DFT results

formula	symmetry	method	remark	result
marcasite-type FeP2	Pnnm	r²SCAN	without LO-TO splitting	maximum zone-center phonon frequency (no LO-TO splitting) 497 cm⁻¹
TiP-type HfP	P63/mmc	PBEsol with spin–orbit coupling	-	critical temperature for superconductivity with Coulomb parameter μ* = 0.10 0.00 K; critical temperature for superconductivity with Coulomb parameter μ* = 0.16 0.00 K